orthorhombic Ca1 Si1 (space group Cmcm), random distribution of Si on the Ca sublattice, 6.2 per 100 lattice sites, or 12% of the Ca sites / r²SCAN on PBEsol geometries (remark: many defects may have changed form on relaxing) / rough share of the projected density of states at the Fermi level (on Ca): 51 % / rough share of the projected density of states at the Fermi level (on Si): 49 %
cubic Al (space group Fm3̄m), random distribution of Sn on the Al sublattice, 12.0 per 100 lattice sites / r²SCAN on PBEsol geometries / rough share of the projected density of states at the Fermi level (on Al): 69 % / rough share of the projected density of states at the Fermi level (on Sn): 31 %
NiSi (space group Pnma), randomly placed F atoms on Si sites, 3.1 per 100 lattice sites, or 6% of the Si sites / r²SCAN on PBEsol geometries (remark: a cell changed shape, which a film might not allow) / rough share of the projected density of states at the Fermi level (on Ni): 82 % / rough share of the projected density of states at the Fermi level (on Si): 17 % / rough share of the projected density of states at the Fermi level (on F): 2 %